First-principles data

At the HSEsol level, W3MoTe3Se5 (Pm) shows a calculated electronic band gap of 0.00 eV.